Rh2La5Ge5 (#12)
functional: r2SCAN
unscreened plasma frequency: 2.29 eV
rms electron group velocity at EF: 3.30 ×10⁵ m/s
electrical resistivity times electron MFP: 33.5 ×10⁻¹⁶ Ω m²
minimum unscreened plasma frequency: 1.65 eV
maximum Drude plasma frequency: 2.88 eV
product of bulk resistivity and mean free path (ρ0λ) along the optimal axis: 22.5 ×10⁻¹⁶ Ω m²